Simulation summary

* Cu: AM05 electronic density of states near the Fermi level (within about 0.2 eV) 0.309 states/eV per atom, mean magnitude of the group velocity on the Fermi surface 10.72 10⁵ m/s
* TiNiGe3 [Cmmm, no. 65]: DFT-PBE mean atomic volume 16 Å³/atom